DFT results

When Sr₃Ga₃Ge₂TaO₁₄ (space group P321, trigonal) is calculated with r²SCAN, the electron mass (in the ab plane) is 0.56 m_e and the electron mass (along c) is 0.36 m_e.

When LaRhCu (space group P6̄m2, hexagonal) is calculated with r²SCAN, the permittivity at 633 nm (ε1) is 3.3 and the permittivity at 633 nm (ε2) is 27.